{"formula": "Rh2TlAs2", "sg": "I4/mmm", "xc": "r²SCAN, for its lowest face", "surface energy [J/m²]": 0.17, "work function [eV]": 3.44}
{"formula": "WMo2Ni3Pd3", "sg": "Pmmn", "xc": "r²SCAN, for its lowest face", "surface energy [J/m²]": 2.11, "work function [eV]": 4.99}
{"formula": "Mo4TlB4", "sg": "Immm", "xc": "r²SCAN, for its lowest face", "surface energy [J/m²]": 0.33, "work function [eV]": 4.03}
{"formula": "Sc3Zr6Ga2Ge6Te", "sg": "Pmmn", "xc": "r²SCAN, for its lowest face", "surface energy [J/m²]": 0.10, "work function [eV]": 3.77}